Computed values

Within DFT-PBEsol, ZnGeN2 (#166) ((10-10) in-plane biaxial strain of +1.5%) is found to have a lattice parameter a of 2.950 Å, a length of lattice vector c of 15.30 Å, a mass density of 7.095 g/cm^3, a mean NN distance of 2.064 Å, a minimum first-shell distance around N of 2.025 Å and a longest N bond length in the first coordination shell of 2.265 Å.